DFT results

Ir(111)-(2×2) with 0.25 ML of O in fcc sites, surface Ir atom (bonded to 9 Ir, and to F of the adsorbate; 1.2 Å below the adsorbate-free surface's top heavy atom; one of 2 alike) beside reacted SF4 (split into F2OS (with O from the slab, on Ir) and 2 × F (on Ir)), coverage = 0.98/nm2 | r2SCAN on r2SCAN+rVV10 geometries (remark: other products may be lower) | initial-state Bader charge of Ir (no core hole): 0.32 e | Bader charge on Ir in the core-hole state, including the charge of the hole: 0.14 e | initial-state Ir 4f7/2 CLS range over like atoms (max − min): 0.20 eV